## trigonal Ta3NbW2C3 (space group P3m1)
DFT-r2SCAN results
formation energy: -0.5 eV/atom

## orthorhombic Ba4P2S (space group Cmce)
DFT-PBEsol results
formation energy: -1.2 eV/atom

## tetragonal Ag2ScGaSe4 (space group I-4)
WC results
formation energy: -0.7 eV/atom

## trigonal CaAg2Te2 (space group P-3m1)
DFT-r2SCAN results
formation energy: -0.8 eV/atom